Crystal & System & Functional & Remark & Result \\
\hline
rearranged form of hydroxylated tetragonal SrTiO3(001), SrO-ended, with OH that bridge two Sr and lattice OH, after replacing 5.0 OH per nm² by F & removal of one surface atom as SrF2(g), 1.21 nm² cell & HSE06//r²SCAN+rVV10 & not checked against measurements; an upper bound & lowest removal energy found among the sites, with any ligands supplied by the surface 3.51 eV \\
glassy In2O3 & O atom (bonded to 3 In at 2.12 to 2.21 Å), defect-free, quenched sample 5 & r²SCAN & such values missed their lab check; a learned potential made the glass & ¹⁷O quadrupole coupling C_Q (eQV_zz/h) -2.95 MHz; η (EFG) 0.86 \\